TiTaSi$_3$C$_5$ (P3m1) | r2SCAN meta-GGA | average volume per atom: 12 Å³ per atom
TaMo$_6$ (R$\bar{3}$m), (0001) plane strained biaxially by +2% | r2SCAN meta-GGA | average volume per atom: 16 Å³ per atom
Hf$_2$TeSe$_4$S$_2$ (C2) | rVV10 | average volume per atom: 26 Å³ per atom
FeNiAs (P$\bar{6}$2m) | GGA-PBEsol (remark: not the ground state) | average volume per atom: 12 Å³ per atom
Rh$_{10}$NiPt (I4/mmm) | vdW-DF2 | average volume per atom: 15 Å³ per atom
MgLu$_2$HfO$_6$ (R$\bar{3}$) | GGA-PBEsol | average volume per atom: 12 Å³ per atom
GeTe$_2$ (germanium ditelluride) (I4/mcm) | GGA-PBEsol | average volume per atom: 27 Å³ per atom
LaCuAuAg (R3m) | HSE06 hybrid DFT | average volume per atom: 22 Å³ per atom
ordered Si$_{0.5}$Ge$_{0.5}$ (R$\bar{3}$m), (0001) plane strained biaxially by +1.5% | GFN1-xTB (tight binding) | average volume per atom: 24 Å³ per atom
MoWIrCu (F222) | r²SCAN+SOC | average volume per atom: 14 Å³ per atom
SrPb$_5$Te$_6$ (C2/m) | PET-OMat-S (machine-learned potential) | average volume per atom: 36 Å³ per atom
V3Ta2MoC6 (P4mm) | GGA-PBEsol | average volume per atom: 10 Å³ per atom